## Cl_O in low-density a-InGaZnO4 (5.24 g/cm³)
HSE06 results
remark: a learned potential made the glass; not checked against measurements; some of its traps are shallow in r2SCAN, and may ionise in a larger cell
standard deviation over sites of the transition level (+1/-1): 0.22 eV

## N on O's site in amorphous In-Ga oxide (In:Ga = 1:2)
HISS results
remark: a learned potential made the glass; not checked against measurements, and a related check on crystals missed; a single hole may be bound too weakly
standard deviation over sites of the transition level (+1/0): 0.58 eV
standard deviation over sites of the transition level (0/-1): 0.69 eV
standard deviation over sites of the transition level above valence band (+1/0): 0.61 eV
standard deviation over sites of the transition level above valence band (0/-1): 0.68 eV